Q: What does r2SCAN meta-GGA give for WHfO$_5$ (Pmn2$_1$, no. 31)?
A: The CBM effective mass is 0.77 m_0.